Crystal & Space group & lab value & Theory & Remark & Formation energy from the elements [eV per atom] \\
\hline
strontium aluminum gallium oxide Sr$_4$AlGa$_3$O$_{10}$ & #42 & - & MACE-MPA-0 (machine-learned potential) & - & -2.60 \\
Co$_2$Ir$_2$Sb$_4$TeSe$_3$ & #1 & - & DFT (PBEsol) & - & -0.38 \\
Sn$_2$F$_3$Cl & #63 & - & hybrid DFT (HSE06) & doubtful: it includes the strain energy of another functional's geometry & -1.95 \\
Zn$_4$Se$_2$STe & #8 & - & DFT (PBEsol) & - & -0.60 \\
Ga$_2$Se$_2$S$_3$ & #12 & - & MACE-MPA-0+D3(BJ) (machine-learned potential) & - & -0.44 \\
TaWMo2P4 & Fmm2 & - & r²SCAN+SOC & - & -0.70 \\
InGa$_3$PSb$_3$ & #25 & - & r²SCAN+D3(BJ) & - & -0.24 \\
Au-Ag-Cu-In compound Au$_2$AgCuIn$_2$ & #5 & - & DFT (r2SCAN) & - & -0.09 \\
iron phosphide FeP$_2$ & #71 & FeP2 (Pnnm): formation enthalpy = -46 kcal/mol, or -0.665 eV/atom (298 K) & DFT (PBEsol) & - & -0.38 \\
Ca-Mg-Al compound Ca$_2$MgAl$_3$ & #166 & - & hybrid DFT (HSE06) & - & -0.25 \\
Sn$_3$MgSSe$_3$ & #160 & - & DFT (r2SCAN) & - & -0.64 \\
potassium lithium arsenide KLi$_2$As & #166 & - & PBEsol+D3 & doubtful: it includes the strain energy of another functional's geometry & -0.59 \\
TaFe2Ga & Fm-3m & - & DFT (PBEsol) & - & -0.38 \\
GaB2P3 & P3m1 & - & hybrid DFT (HSE06) & doubtful: it includes the strain energy of another functional's geometry & -0.24 \\
Al-Hf-Ti compound AlHf$_2$Ti & #123 & - & DFT (PBEsol) & - & -0.16 \\
MgRh2Al & P4/mmm & - & mBEEF & - & -1.01 \\
CaAg2S2 & P-3m1 & - & PET-MAD-S 1.6 (machine-learned potential) & - & -1.06 \\
Cd$_3$In$_2$GaSb$_3$S$_3$ & #8 & - & BEEF-vdW & doubtful: it includes the strain energy of another functional's geometry & -0.36 \\
lead magnesium zinc selenide PbMg$_3$Zn$_2$Se$_6$ & #8 & - & DFT (PBEsol) & - & -0.85 \\
sodium lithium strontium phosphide Na$_2$Li$_2$SrP$_2$ & #166 & - & PET-OMAD-S (machine-learned potential) & - & -0.69 \\
ZnPSe2S & P-1 & - & MACE-MPA-0+D3(BJ) (machine-learned potential) & - & -0.38 \\
gold arsenide AuAs & #164 & - & hybrid DFT (HSE06) & doubtful: it includes the strain energy of another functional's geometry & 0.08 \\
HfZr2SSe5 & P3m1 & - & DFT (LDA) & doubtful: it includes the strain energy of another functional's geometry & -1.39 \\
HgSc4Sb4S & R3m & - & DFT (r2SCAN) & - & -0.61 \\
Sr-Ca-Au-Ga compound SrCaAu$_2$Ga$_2$ & #164 & - & DFT (PBEsol) & - & -0.69 \\
Mg2CdNi3Zn2 & Immm & - & hybrid DFT (HSE06) & - & -0.14 \\
platinum silver boride Pt$_2$AgB & #164 & - & DFT (PBEsol) & - & -0.10 \\
Cr-In compound Cr$_2$In & #139 & - & DFT (LDA) & - & 0.25 \\
Zn4Cu2Ga & I4/mmm & - & DFT (LDA) & doubtful: it includes the strain energy of another functional's geometry & 0.06 \\
hafnium tungsten aluminum nitride HfW$_2$AlN$_4$ & #156 & - & hybrid DFT (HSE06) & - & -0.53 \\
Zn$_4$SeS$_2$Te & #8 & - & N12 & - & -0.59 \\
ordered Sn$_{0.125}$Si$_{0.375}$Ge$_{0.5}$ & #160 & - & DFT (LDA) & doubtful: it includes the strain energy of another functional's geometry & 0.06 \\